Q: What does B3LYP-D4/C-PCM with 12 explicit outer waters give for [Mg(C5H7O2)(OH)(H2O)3] in aqueous solution (octahedral, singlet, ligand bound by 2 carbonyl O; ligand, in any protonation state: acetylacetonate)?
A: The mean Mg–O=C bond length is 2.072 Å, the average Mg–O(hydroxide) bond length is 2.026 Å, the mean bond length ⟨Mg–O_w⟩ is 2.126 Å, the number of hydrogen bonds accepted from the solute by outer-shell water molecules is 6 and the count of accepted hydrogen bonds from outer-sphere water is 5.